Ta2WGe3Si3 (C2); r2SCAN+D3(BJ); volume: 15 Å³/atom
WV2HfO10 (P4, tetragonal), silicon replacing vanadium, substitution level 1/4; GGA-PBEsol; computed widest band gap in the vicinity of the Fermi level: 1.701 eV; computed energy separation between the highest filled and lowest empty states: 0.000 eV
Zn2Pd9Hf (P4/mmm, tetragonal), indium replacing zinc, substitution level 1/4; HSE06 hybrid DFT; DOS near E_F (about ±0.4 eV): 0.535 states/eV per atom
NiPt3Y2Ge4 (C222, orthorhombic), lanthanum replacing yttrium, substitution level 1/6; GGA-PBEsol; mean dopant–neighbour distance over the 16 closest atoms: 3.264 Å; lattice volume change on a per-atom basis: 1.504 %